{"formula": "4H-SiC (P63mc) with Tl on 1.56% of the C sites (7.6×10²⁰ cm⁻³)", "case": "periodic array of neutral dopants, site beside 4 Si (hexagonal), at the undoped r2SCAN lattice, site symmetry 3m, no spin-orbit coupling", "xc": "HSE06 on r2SCAN geometries", "remark": "not checked against measurements; another form is close in energy, and other methods may prefer it", "supercell magnetic moment per dopant atom [μ_B]": 1, "Tl local moment [μ_B]": 0.22, "spin moment on the atoms adjacent to Tl [μ_B]": 0.19}
{"formula": "substitutionally Mo-doped MgZnO2 (Pmc21, 12.5% of Mg sites, 2.6×10²¹ cm⁻³)", "case": "ordered alloy, periodic array of neutral dopants, at the undoped r2SCAN lattice, site symmetry 1, no spin-orbit coupling", "xc": "HSE06 on r2SCAN geometries", "remark": "not checked against measurements; the host is distorted throughout the cell; another form is close in energy, and other methods may prefer it", "supercell magnetic moment per dopant atom [μ_B]": 2, "Mo local moment [μ_B]": 1.67, "spin moment on the atoms adjacent to Mo [μ_B]": 0.13}
{"formula": "Fe-doped 2H-WS2 (P63/mmc) with 4.17% of W sites substituted (7.7×10²⁰ cm⁻³)", "case": "layered bulk crystal, neutral dopants repeated periodically, lattice constants of the undoped crystal (r2SCAN+rVV10), site symmetry -6m2, SOC excluded", "xc": "LAK on r2SCAN+rVV10 geometries", "remark": "not checked against measurements; another form is close in energy, and other methods may prefer it", "supercell magnetic moment per dopant atom [μ_B]": 2, "Fe local moment [μ_B]": 3.35, "spin moment on the atoms adjacent to Fe [μ_B]": 0.40}
{"formula": "γ-InSe (R3m) with Sn on 3.12% of the In sites (5.3×10²⁰ cm⁻³)", "case": "bulk layered crystal, periodic array of neutral dopants, site beside 3 Se and 1 In (in its layer's upper half, along z), at the undoped r2SCAN+rVV10 lattice, site symmetry m, no spin-orbit coupling", "xc": "TASK on r2SCAN+rVV10 geometries", "remark": "not checked against measurements; another form is close in energy, and other methods may prefer it", "supercell magnetic moment per dopant atom [μ_B]": 1, "Sn local moment [μ_B]": 0.12, "spin moment on the atoms adjacent to Sn [μ_B]": 0.31}
{"formula": "ZnO in the P63mc structure containing 5.9×10²⁰ molybdenum impurities per cubic centimeter on 1.39% of the zinc lattice positions", "case": "ordered neutral dopants, r2SCAN lattice parameters of the pristine host, site symmetry 3m, spin-orbit coupling neglected", "xc": "TASK on r2SCAN geometries", "remark": "not checked against measurements", "supercell magnetic moment per dopant atom [μ_B]": 2.21, "Mo local moment [μ_B]": 1.85, "spin moment on the atoms adjacent to Mo [μ_B]": 0.03}
{"formula": "GaN (P63mc) with Sn on 2.78% of the N sites (1.2×10²¹ cm⁻³)", "case": "periodic array of neutral dopants, at the undoped r2SCAN lattice, no spin-orbit coupling", "xc": "LAK on r2SCAN geometries", "remark": "not checked against measurements", "supercell magnetic moment per dopant atom [μ_B]": 1, "Sn local moment [μ_B]": 0.34, "spin moment on the atoms adjacent to Sn [μ_B]": 0.15}
{"formula": "GaN in the P63mc structure containing 6.1×10²⁰ tin impurities per cubic centimeter on 1.39% of the nitrogen lattice positions", "case": "neutral dopants on a regular lattice, r2SCAN cell of the dopant-free crystal, SOC off", "xc": "TASK on r2SCAN geometries", "remark": "not checked against measurements", "supercell magnetic moment per dopant atom [μ_B]": 1, "Sn local moment [μ_B]": 0.29, "spin moment on the atoms adjacent to Sn [μ_B]": 0.17}